Computed values

Calculations on a (10-10)-oriented surface of LaPtIn (space group P-62m) (6.7 Å thick layer) with GGA-PBE yield a surface energy σ of 1.0 J m⁻².